Simulation summary

r²SCAN+rVV10 predicts that one Zr atom on free-standing monolayer 1H-MoTe2 with O in place of one Te of the upper face (at its deepest site) (remark: at its deepest site the atom has taken the place of one Mo, which it pushed off) has a minimum Zr–Te separation of 2.76 Å.